Calculated properties

crystal & symmetry & system & theory & remark & result \\
\hline
m-ZrO₂ & - & Mg_{Zr}–Al_{Zr} complex & r2SCAN & - & metastable transition level above valence band (-2/-3) 0.97 eV \\
Pb₂O(SO₄) & C2/m & (110)-oriented surface, top layer Pb, then O, from the bulk band edges & HSE06 & - & ionization energy 6.11 eV \\
LaMg₂NbN₄ & Pmn2₁ & Ti_{Nb} center & r²SCAN with HSE06 band edges & - & zero phonon line (electron capture at charge 0) 2.63 eV; relaxation energy (electron capture at charge 0) 0.37 eV; mean phonon energy (electron capture at charge 0) 59 meV; lower bound on the Huang Rhys factor (electron capture at charge 0) 6.3; classical barrier to nonradiative capture (electron capture at charge 0) 3.49 eV; emission peak if radiative (electron capture at charge 0) 2.27 eV \\
huntite-type SmFe₃(BO₃)₄(10-11) slab & - & top layer O, then O and B, from the bulk band edges & HSE06 & 4f levels left out & ionization energy 7.89 eV \\
luzonite-type In₃GaAs₄ & P-43m & Mg_{Ga} center & r²SCAN+rVV10 with HSE06 band edges & - & transition level above valence band (0/-1) 0.03 eV; transition level below conduction band (0/-1) 0.55 eV \\
K₂ThSeS₂ & C2/m & Vac_{Th} center & r²SCAN+rVV10 with HSE06 band edges & further charges may be stable & transition level above valence band (-3/-4) 2.28 eV; transition level below conduction band (-3/-4) 1.39 eV \\
CsCdBr3 & P63/mmc & interstitial Br & HSE06 & - & transition level above valence band (+1/0) 1.42 eV; transition level below conduction band (+1/0) 2.70 eV; transition level above valence band (0/-1) 1.71 eV; transition level below conduction band (0/-1) 2.41 eV \\
double perovskite Sr₂DyNbO₆ & - & N_{O} center, reduced coordinates (0.35, 0.23, 0.05), position 4e & r²SCAN with HSE06 band edges & 4f levels left out & transition level below conduction band (+3/+2) 3.60 eV; transition level above valence band (0/-1) 2.00 eV; transition level below conduction band (0/-1) 2.88 eV \\
YF₃(10-10) slab & P-3c1 & top layer F, then YF, F and F, from the bulk band edges & HSE06 & - & ionization energy 9.47 eV \\
Ag₃BiO₄ & P-43n & - & r2SCAN & - & nearest neighbours (Ag–O) 2.19 Å; nearest neighbours (Bi–O) 2.35 Å \\
YScSb(100) slab & P4/nmm & top layer YScSb, then YScSb & r2SCAN & - & tensile surface stress averaged over directions 1.5 N/m \\
Cr₀.₃₈₁Hf₀.₆₁₉Se₂ & P-3m1 & disordered solid solution & r²SCAN+rVV10 & - & mean sizes of spin moments in atomic spheres (Cr) 2.76 μB; mean sizes of spin moments in atomic spheres (Se) 0.08 μB \\